First-principles data

formula & space group & method & result \\
\hline
Ba2GaO3F & P4/nmm & r2SCAN & bulk over shear modulus 2.15; longitudinal sound speed 4.97 km/s; transverse sound speed 2.66 km/s; mean sound speed 2.97 km/s; Debye temperature 354 K; minimum lattice thermal conductivity 0.91 W/(m K) \\
Sc2CoZn3 & R-3m & r2SCAN & mean Bader basin volume (Sc) 12.0 Å³; mean Bader basin volume (Co) 18.2 Å³; mean Bader basin volume (Zn) 17.5 Å³ \\
La3SnTe2 & Immm & r2SCAN+rVV10 & width of hyperbolic range 0.00 eV; mean interband ε2 from 800 to 2500 nm 5.0 \\
Ca2LaPaS6 & R3 & r2SCAN+rVV10 & hole mass (in the ab plane) 3.9 m_e; hole mass (along c) 3.9 m_e \\